Computed values

When Nb2VS6 in Cm is calculated with HSE06+D3(BJ) (remark: doubtful: the reference from which the result counts may be unsound), the energy of mixing from NbS2 and VS2 in the R3m structure is -25.11 meV/atom.